First-principles data

PET-OMat-S (machine-learned potential) gives LiAgIn₂Se₄ [No. 82] (remark: without LO-TO splitting) a highest phonon wavenumber at q = 0 (without LO–TO splitting) of 308 cm-1.

r²SCAN predicts that Fe₂CoPd [No. 123] has an average DOS within approximately ±0.2 eV of the Fermi level of 0.381 states/eV per atom, an average electron speed at the Fermi level of 5.303 10⁵ m/s, a DOS spin polarization near EF of -41.15 % and a largest on-site spin moment of 3.273 μ_B.